First-principles data

Calculations on an added nitrogen atom in amorphous Ir45Ta55 (in one cell, at the highest saddle of the easiest endless path, with nearby atoms Ta 2.02, Ta 2.07, Ir 2.19, Ir 2.20, Ta 2.58 Å away, without zero-point energy) with PBEsol on rescaled r²SCAN geometries (remark: not checked against measurements; for H in metallic glasses such barriers are mostly above the measured ones; a learned potential made the glass) yield an activation energy for permeation per atom relative to N2 gas of -0.12 eV and a diffusion barrier of 2.17 eV.
With RPBE on rescaled r²SCAN geometries, we obtain for an added helium atom in amorphous Ta36Si14N50 (in one cell, at the highest saddle of the easiest endless path, with nearby atoms Ta 1.88, N 1.96, N 1.97, N 1.99, N 2.16, Ta 2.29, Ta 2.41 Å away, without zero-point energy) (remark: not checked against measurements; a cell of the glass isn't fully settled; the settled glass's own saddles weren't calculated, which makes the barrier unsure; for H in metallic glasses such barriers are mostly above the measured ones; a learned potential made the glass) a permeation barrier per He atom with respect to He gas of 3.64 eV and a diffusion barrier of 2.88 eV.